formula; symmetry; functional; imaginary dielectric function ε_2 (interband only) at 3 eV; imaginary dielectric function ε_2 (interband only) at 5 eV
PuPb3; Pm-3m; r²SCAN; 12; 7.8
MoRh3Ga2; P4/mmm; r²SCAN; 19; 8.2